optB88-vdW run on LuLiSn2 in #129 (remark: doubtful: it includes the strain energy of another functional's geometry) finished: heat of formation = -0.4 eV/atom
MACE-MPA-0 (machine-learned potential) run on VRh2Ga in #139 finished: heat of formation = -0.6 eV/atom